Simulation summary

[DFT (LDA)] Pt6Ir4AlCo (Amm2) (remark: not the ground state; doubtful: it includes the strain energy of another functional's geometry): energy of mixing ΔE_mix (reference states: Pt3Ir2Al and Pt3Ir2Co, both in space group Cmmm) = 3.092 meV atom⁻¹